Computed values

NiInTaSe3 in P21/m
functional: r²SCAN
density of states at the Fermi energy: 0.11 per eV per atom

LaCuP2 in P4/nmm
functional: r²SCAN
density of states at the Fermi energy: 0.25 per eV per atom

HfRe2 in P63/mmc
functional: r²SCAN
density of states at the Fermi energy: 0.67 per eV per atom

NbV2Pd9 in P4/mmm
functional: r²SCAN
density of states at the Fermi energy: 0.50 per eV per atom

MgHfRhIr in F-43m
functional: r²SCAN
density of states at the Fermi energy: 0.14 per eV per atom

BaAgAuSb2 in P4/nmm
functional: r2SCAN+rVV10
density of states at the Fermi energy: 0.36 per eV per atom

HfAl7 in Fm-3m
functional: r²SCAN
density of states at the Fermi energy: 0.50 per eV per atom

TaRhGe in Pnma
functional: r²SCAN
density of states at the Fermi energy: 0.17 per eV per atom

Sr8AgSn2 in C2/m
functional: r²SCAN
density of states at the Fermi energy: 0.36 per eV per atom

Pt6SnSb in P4/mmm
functional: r²SCAN
density of states at the Fermi energy: 0.38 per eV per atom

BaIr2Ge2 in P2_1/c
functional: r²SCAN
density of states at the Fermi energy: 0.34 per eV per atom

TiPdIn in Cmcm
functional: r²SCAN
density of states at the Fermi energy: 0.54 per eV per atom